Computed values

crystal; symmetry; case; theory; remark; RPBE dissociative adsorption energy of N2 (adjacent fragments) [eV]
VW2MnB4 (001) surface; Pmm2, No. 25; -; RPBE; on the second side of (001), next to B and W; -0.32
Th2CoC (010) surface; Cmcm, No. 63; -; RPBE; on the Th side of (010), nearest to Co; -2.23
Mn2ZnGa; P4/mmm; (111) surface; RPBE; on (111), next to Mn and Zn; -0.18